Computed values

Crystal, Space group, System, Functional, Remark, Result
cluster of 5 Mn atoms on a single layer of 1T-PtSe2, -, "minimum-energy configuration found, non-reacted with the surface", rev-vdW-DF2, the same calculation in r2SCAN+rVV10 missed its lab check; rests on an intact structure that is metastable against reacting with the surface; a lower structure may have been missed; the flat form isn't level, binding energy per atom relative to free atoms (positive = bound) 2.11 eV
rock-salt Zn0.67Mg0.33O with 8.33% of the cations replaced by Na and 4.17% of the O atoms removed for charge neutrality, -, "no applied stress, one SQS realization with cell contents Zn28Mg16Na4O46", HSE06 on r2SCAN+rVV10 geometries, not checked against measurements, "valence-band maximum relative to that of the wurtzite phase, aligned at the anions 0.39 eV; ΔCBM vs. wurtzite, anion alignment 0.04 eV"
a single F adatom on Pd(100), -, -, GGA-PBEsol, -, distance to the closest Pd atom at the energetically most favorable site 2.09 Å; h_ad at the global-minimum site (zero at the clean surface's outermost atom) 1.58 Å; atoms-in-molecules (AIM) charge at the lowest-energy site -0.59 e; absolute Hirshfeld spin moment of the adatom at its most stable site 0.00 μB
rhombohedral BaTiO3, -, Ni_i center, HSE, a lower state may be missing; less sure for a partly filled d or f shell; the host's gap is unsure; this method missed its lab check, trap level E_t − E_v (3+/2+) 0.77 eV; trap depth E_c − E_t (3+/2+) 3.39 eV; trap level E_t − E_v (2+/1+) 2.82 eV; trap depth E_c − E_t (2+/1+) 1.34 eV; trap level E_t − E_v (1+/0) 3.72 eV; trap depth E_c − E_t (1+/0) 0.44 eV
amorphous InZnO_x (In/Zn = 5/1), -, "In atom (neighbours O at 2.02, 2.12, 2.15, 2.17 and 2.20 Å; nearest metal In at 3.17 Å; 2.36 Å from the defect) at an O vacancy (charge +2; the missing O was bonded to 4 In; nearest metals In at 2.2 Å, In at 2.2 Å, In at 2.4 Å, In at 2.4 Å and In at 3.0 Å)", r2SCAN ΔSCF, "not checked against measurements; a learned potential made the glass; without the cell's charged background, about 0.2 eV higher per unit of positive charge", "In 3d chemical shift in binding energy, referenced to the average of all In sites in the defect-free film -0.09 eV"
hexagonal La2O3, -, "Co_La center, total spin moment of 2 μB in the -2 charge state and 1 μB in the -3 charge state", HISS, it has rearranged away from the named sites, "mass-weighted displacement ΔQ between charge states -2 and -3 3.34 amu^½ Å; largest atom displacement on changing charge state, -2/-3 0.26 Å"
Ru(0001) with hcp-site O at one-quarter-monolayer coverage in a (2×2) arrangement, -, "band of the symmetric C-H stretch of CH3 bonded to Ru (one mode per cell) at the reacting site after the step InMe3 → InMe2* + Me*, in-plane cell area of 1.0 nm²", GGA-PBEsol, such values missed their lab check in r2SCAN+rVV10; another conformer than in r2SCAN+rVV10; the product may have lower forms, harmonic frequency 2853 cm^-1
amorphous In2O3, -, "O atom (bonded to 4 In; 3.11 Å from the defect) at an O vacancy with one H 2.8 Å away (charge -1; as H on metal; the missing O was bonded to 4 In; the metals nearest to the vacant site are In at 1.8 Å, In at 2.1 Å, In at 2.1 Å, In at 2.6 Å and In at 3.7 Å)", r²SCAN, "not checked against measurements; a learned potential made the glass; it may ionize in a larger cell; metals trap two of the electrons, and in HSE06 such forms are almost never as stable as charge +1; without the cell's charged background, about 0.2 eV higher per unit of positive charge; with the core hole its sign may differ", initial-state O 1s binding energy relative to the average for oxygen in the defect-free film -0.27 eV; initial-state ΔBE(O 1s) vs. the same atom without the defect 0.00 eV
adsorbate-free Co(0001) surface, -, "ordered monolayer of the phosphonic acid C12H24F3O3P (R-PO(OH)2 → RPO3H* + ½ H2, R = 12,12,12-trifluorododecyl), packing density 3.81 molecules/nm², 1 per supercell", rev-vdW-DF2, -, count of tail torsion angles in the gauche state 0 per cell; mean number of adsorbate–substrate bonds 3 per molecule; average distance from the adsorbate's O to the surface Co atoms it is bonded to 2.12 Å
"amorphous mixed oxide of indium, gallium and zinc in the atomic proportions 2:3:1", -, "Zn atom (bonded to 4 O at 1.90 to 2.15 Å), defect-free, melt-quenched sample 8", r²SCAN, such values missed their lab check; a learned potential made the glass, ⁶⁷Zn quadrupolar coupling constant C_Q 31.6 MHz; η_Q 0.70
clean Si(001)-2×1, -, "band of the Si-H stretch of SiH2 bonded to Ge and Si (one mode per cell) at the reacting site after the step Si2H6(g) → Si2H5* + H* (at the two atoms of one dimer (bare Si and bare Ge)), 2.4 nm² cell", rev-vdW-DF2, not checked against measurements; the product may have lower forms, infrared intensity per cell for polarization perpendicular to the surface 5.4 km/mol
"hydroxylated monoclinic HfO2(-111), with 2.3 terminal OH, 2.3 bridging OH and 2.3 H2O per nm²", -, "F atom (in C5HF6O2; bonded to C; one of 6 alike) of reacted hexafluoroacetylacetone (enol) (split into C5HF6O2 (on Hf) and H (on O)), coverage 0.76 per nm²", HSE06 ΔSCF on r2SCAN+rVV10 geometries, "its lab check passed, but had no case like this; other products may be lower", BE(F 1s) relative to E_vac of the surface prior to adsorption (single-line experimental calibration) 693.41 eV
surface obtained by adding 1.2 F atoms per nm² to bare W(110), -, "recoil ejection of WF from the surface, kick along the outward normal to the group WF as a whole with ligands that it shared with its neighbours, which has 10 W-W and 1 F-W bonds to the surface and whose W lies 1.62 Å below the highest atom, 0.85 nm² cell at 0 K", r²SCAN, this method missed its lab check on differences between elements' cohesive energies, frozen-fragment dissociation energy for loss of neutral WF 10.25 eV
clean InAs (110), -, "reaction NH3(g) → NH2* + H* (dissociative adsorption; NH2 goes to the In atom and H to the As atom) at two bonded surface atoms (bare In and bare As), A = 1.57 nm² per surface cell", r2SCAN+rVV10, -, "Bader net atomic charge on the reacting As atom, transition state -0.53 e; Bader net atomic charge on the reacting In atom, transition state 1.02 e; Bader net atomic charge on the reacting N atom, transition state -1.23 e; Bader net atomic charge on the reacting H atom, transition state 0.04 e"
ScAl, Pm-3m, "In migration by the vacancy mechanism, on Al's site, paired with a vacancy of Al", PBEsol on r2SCAN geometries, the same calculation in r2SCAN missed its lab check; an upper bound, E_a for diffusion at constant c_v 2.52 eV
reaction Rh(CH2CHCHCH2)(Cp)* + O* → Rh(CH2CHCCH2)(Cp)* + OH* on Rh(211) precovered with 7.9 O per nm², -, in-plane cell area 1.78 nm², RPBE//rev-vdW-DF2, "the layer rearranges into a higher form than its reference, and a lower one may exist; the barrier may be too high, as the path starts above the reactants' lowest state", E_a relative to separately adsorbed reactants 1.94 eV
B in-diffusion at Si-terminated ZrSi2(021), -, "unit-cell axes c < a < b, B (1.6 nm⁻²), minimum-energy surface site to minimum-energy site at most 2.58 Å deep", RPBE on rescaled rev-vdW-DF2 geometries, not checked against measurements; the saddle leads to a state with a displaced host atom, ZPE-uncorrected overall barrier 1.30 eV
SnSSe (S-Sn-Se from the top) on SnSe2 halfway between AbC AbC and AbC BcA stacking, -, "stacking order: bottom → top, anions: uppercase, in-plane lattices: strained to match", HSE06-D3(BJ) on r2SCAN+rVV10 geometries, not checked against measurements, potential step (top vacuum minus bottom vacuum) -315.3 mV
GaN, -, "(In_Ga + Mn_Ga) complex, charge 0, spin 2, about Cs symmetry, nucleus: In with 4 N at 2.10 to 2.14 Å, part of the defect, 3.18 Å from the atom with the most spin", HSE, the isotropic part lacks core polarization, A_iso(¹¹⁵In) 19.4 MHz; axial hyperfine parameter b for indium-115 (with A∥ = a + 2b) 0.60 MHz
O interstitial near the amorphous Al2O3/bixbyite In2O3(001) interface, -, "2.7 Å into the amorphous Al2O3 from interface 2, bonded to 1 Al + 1 In + 1 O at charge +2, bonded to 3 Al at charge -2", TASK, one site in one model; a metastable level in HSE06; the glass itself may hold the carrier; not converged with the cell's size; its depth differs with its charge; the same calculation in HSE06 missed its lab check, position of the +2/+1 defect level above the bixbyite In2O3 valence band maximum 0.70 eV
bare zinc-blende ZnS(110), -, "etch step *ZnCl + HCl(g) → *ZnCl-Cl + H (on 1 S) (HCl splitting its H-Cl bond; once the site has reacted with 1 HCl), 1.22 nm² cell", ωB97M-V//r2SCAN+rVV10, not checked against measurements; a barrierless path may exist; a higher saddle may lie on the way; the saddle covers only a later part of the step, energy barrier from the adsorbed state 0.42 eV; energy of the transition state relative to the isolated reactants -0.13 eV
TaN, No. 187, "zinc diffusing by the vacancy mechanism, substituting for N, as a complex with a vacant N site", PBEsol on r2SCAN geometries, not checked against measurements; activation energies built on it missed their lab check, "E_m in the (001) plane 3.30 eV; upper bound on the 3D migration barrier 5.73 eV; highest saddle-point energy for solute jumps, relative to the most stable solute–vacancy pair 1.12 eV"
polar Pca2₁ ZrO2 with cation-site La and anion-site H fractions of 3.12% and 1.56% respectively, -, "no applied stress, one SQS realization with cell contents Zr31LaO63H", HSE, -, "mean static relative permittivity at constant strain 24.9; κ along the long axis a (static, fixed strain) 21.1; b-axis static k value at fixed strain 26.8; static dielectric tensor component ε_33 at fixed strain, with 3 along the polar axis c 26.9"
V_O near the m-HfO2(001)/a-SiO2 interface, -, "6.0 Å into the amorphous SiO2 from interface 1, total charge 0, reaction: Si-Si + NH3 → Si-NH2 + H-Si", r2SCAN + transition-state theory with a kT/h prefactor, one path at one site in one model; not checked against measurements, log10 of the ZPE-corrected forward rate constant in s⁻¹ at 125 °C -9.4; log10 of the ZPE-corrected forward rate constant in s⁻¹ at 400 °C -0.1; zero-point-corrected log10 of the reverse reaction rate in s⁻¹ at 125 °C -14.8; zero-point-corrected log10 of the reverse reaction rate in s⁻¹ at 400 °C -3.2